{"compound": "vertical SnS/WSe2 heterostructure of monolayers", "method": "r2SCAN+rVV10 with HSE06 band edges", "conduction band lineup (top layer measured from the bottom layer) [eV]": 0.558}
{"compound": "OsSi on amorphous HfO2", "method": "DFT (r2SCAN)", "remark": "a learned potential made the glass", "work function Φ of the detached electrode [eV]": 4.77, "unrelaxed work of separation [J/m2]": 1.84}
{"compound": "film of CuZn (110) on ZrN (001)", "method": "r2SCAN+rVV10", "work of separation [J/m2]": 2.23, "effective work of adhesion min(W_sep, 2γ_metal) [J/m2]": 2.23, "contact angle θ [°]": 67.6, "film–substrate separation [Å]": 2.45}
{"compound": "R-3m Ge4As2Te7(0001) on P21/m V2O5(001)", "method": "r2SCAN+rVV10", "work of separation [J/m2]": 0.407, "d_min (film–substrate) [Å]": 2.90, "interface dipole potential [eV]": -2.66}